crystal; space group; case; theory; remark; result
rock-salt zirconium(III) nitride; Fm-3m, no. 225; ε_biax = -1.2% in the (001) plane; PET-MAD-S 1.6 (machine-learned potential); -; "strain energy Es 5.909 meV/atom; half-trace of the in-plane stress tensor (compression negative) -6.749 GPa"
TiPt2S2Se4; -; nanosheet, +2% uniaxial strain along the shortest lattice vector; SevenNet-0+D3(BJ) (machine-learned potential); -; "strain energy Es 1.422 meV/atom; uniaxial membrane stress (negative in compression) 0.683 N/m"
HfZrSiGeO8; I-4m2, no. 119; ε_biax = +1.2% in the (001) plane; PET-MAD-S 1.6 (machine-learned potential); -; "strain energy Es 3.787 meV/atom; half-trace of the in-plane stress tensor (compression negative) 4.384 GPa"
Al3NP2; C222, no. 21; uniaxial strain ε = -2% along [100]; MACE-MPA-0 (machine-learned potential); -; "strain energy Es 1.513 meV/atom; uniaxial stress (tension positive) -1.440 GPa"
Ge5Si3; P3m1; -0.8% uniaxial strain along [1-100]; Tersoff (force field); -; "strain energy Es 0.627 meV/atom; uniaxial stress (tension positive) -1.157 GPa"
ordered AgCl0.5Br0.5; R-3m, no. 166; ε_biax = +3% in the (0001) plane; GFN1-xTB (tight binding); -; "strain energy Es 2.833 meV/atom; half-trace of the in-plane stress tensor (compression negative) 0.693 GPa"
α-aluminum orthoarsenate; -; ε_biax = +4.5% in the (0001) plane; DFT (PBEsol); -; "strain energy Es 8.502 meV/atom; half-trace of the in-plane stress tensor (compression negative) 2.310 GPa"
Ni2Al; P-3m1, no. 164; ε_biax = -1% in the (11-20) plane; MEAM (force field); doubtful: this method may have relaxed the cell to another structure than the given one; "strain energy Es 2.415 meV/atom; half-trace of the in-plane stress tensor (compression negative) -3.469 GPa"